bare Si(100), with buckled dimers (p(2×2)), surface Si atom (bonded to 3 Si, and to Ga of the adsorbate; 0.2 Å below the adsorbate-free surface's top heavy atom) beside reacted GaMe3 (split into C2H6Ga (on Si) and CH3 (on Si)), coverage 0.85 per nm² by HSE06 ΔSCF on r²SCAN+rVV10 geometries (remark: its lab check passed, but had no case like this; other products may be lower) -> Si 2p3/2 core-level binding energy (CLBE, from the surface's pre-adsorption vacuum level, aligned to one measured peak) 104.23 eV, XPS chemical shift of Si 2p3/2 from the substrate component -0.06 eV
clean NiAl(110), Si atom (bonded to 2 F, and to 2 Ni of the surface) of intact adsorbed SiF2, coverage 1.08 per nm² by PBEsol ΔSCF on r²SCAN+rVV10 geometries (remark: its lab check passed, but had no case like this) -> BE(Si 2p3/2) relative to the Fermi edge with single-line experimental calibration 100.94 eV
α-quartz SiO2(0001) with 9.7 geminal silanols per nm², surface Si atom (bonded to 3 O, and to O of the adsorbate; 0.6 Å below the adsorbate-free surface's top heavy atom) beside adsorbed atomic O, coverage 0.70 per nm² by HSE06 ΔSCF on r²SCAN+rVV10 geometries (remark: its lab check passed, but had no case like this; at best metastable, as a reacted form is lower; a bond of the surface opens) -> Si 2p3/2 core-level binding energy (CLBE, from the surface's pre-adsorption vacuum level, aligned to one measured peak) 108.45 eV, XPS chemical shift of Si 2p3/2 from the substrate component -0.28 eV
bare (010) surface of NiSi (space group Pnma, b < a and b < c), surface Si atom (bonded to 4 Ni and Si, and to S of the adsorbate; level with the adsorbate-free surface's top heavy atom) beside reacted EtSH (split into C2H5S (on Si) and H (on Si)), coverage 0.89 per nm² by r²SCAN ΔSCF on r²SCAN+rVV10 geometries (remark: its lab check passed, but had no case like this; the thin slab distorts; the surface is metastable, as it has a lower form; other products may be lower) -> BE(Si 2p3/2) relative to the Fermi edge with single-line experimental calibration 99.57 eV, XPS chemical shift of Si 2p3/2 from the substrate component 0.00 eV, Si 2p3/2 core-level shift excluding final-state screening, relative to the same line of the substrate -0.02 eV, final-state contribution to the Si 2p3/2 core-level shift relative to the substrate peak 0.02 eV